Computed values

compound & system & theory & remark & ¹⁷O quadrupole coupling C_Q (eQV_zz/h) [MHz] & asymmetry parameter of the nuclear quadrupole interaction \\
\hline
amorphous InGaZnO4 & O atom (neighbours Ga at 1.89 Å (which has 5 O), Zn at 2.11 Å (5 O), In at 2.14 Å (5 O), In at 2.29 Å (5 O); 2.58 Å from the defect) at an O vacancy holding one H (charge +1; as H on metal; the missing O was bonded to 3 In and 1 Zn; nearest metals Zn at 1.8 Å, In at 2.2 Å, In at 2.3 Å, In at 2.5 Å and Zn at 3.0 Å) & r²SCAN & such values missed their lab check; a learned potential made the glass & 4.00 & 0.43 \\